Simulation summary

orthorhombic Cr₂OSBr₂ (space group Pmm2)
functional: HSEsol
maximum site-projected spin moment: 3.112 Bohr magnetons

trigonal ZnHgSe₂ (space group P3m1)
functional: GGA-PBE
theoretical density: 6.497 g/cm^3
average nearest-neighbour interatomic distance: 2.549 Å
lattice parameter a: 4.227 Å
length of lattice vector c: 7.001 Å
⟨d_NN⟩ (Se site, 4-fold coordination): 2.605 Å

cubic CdS (space group F4̄3m), under uniaxial strain of +1% in the [001] direction
functional: HSE06@PBE
calculated direct gap E_g,dir: 2.007 eV
measured: unstrained CdS (sphalerite, F-43m): band gap = 2.42 eV (298 K)

NaLiNb2Se6 (space group R3)
functional: GGA-PBE
remark: doubtful
static ε_r: 61.6

trigonal Zr₂HfN₃ (space group P3̄m1), under uniaxial strain of +2.25% in the [0001] direction
functional: GGA-PBE
lattice parameter a: 3.212 Å
length of lattice vector c: 8.120 Å
theoretical density: 9.221 g/cm^3
average nearest-neighbour interatomic distance: 2.277 Å
shortest Zr–neighbor distance in the first coordination shell: 2.294 Å
longest Zr bond length in the first coordination shell: 2.334 Å

rhombohedral Sn₂SSe (space group R3̄m)
functional: GGA-PBEsol
Voigt–Reuss–Hill shear modulus: 32.56 GPa
Hill-averaged Young's modulus: 82.41 GPa
c11: 100.6 GPa
c12: 30.12 GPa
c13: 45.79 GPa
c33: 82.75 GPa

ZrTiGe2 (space group Pmmn)
functional: PET-OMat-S (machine-learned potential)
lowest optical phonon frequency at Γ (imaginary shown as negative): -26.30 1/cm

hexagonal Ga₂Y (space group P6/mmm), +3% uniaxial deformation along [0001], cell otherwise fixed
functional: GGA-PBEsol
near-Fermi-level density of states (DOS, window half-width ≈ 0.2 eV): 0.397 states/eV per atom
mean Fermi velocity ⟨v_F⟩: 6.541 10⁵ m/s
strain energy: 5.572 meV per atom